First-principles data

Crystal & Symmetry & Case & Theory & Remark & Result \\
\hline
Co2NiSi6 & P-3m1 & Mn substituting for Co, 25% Mn & PBE & - & unit-cell parameter a 3.797 angstrom; c 9.454 angstrom; mean dopant-site bond length (CN = 8) 2.380 angstrom; ΔV$_{atom}$/V$_{atom}$ 1.358 % \\
IrNiAs & No. 129 & - & PBE & doubtful: the average over energy may be far from the value at the Fermi level itself, and can even change the other way & D(E) averaged from about 0.4 eV below to about 0.4 eV above E$_F$ 0.257 states/eV per atom \\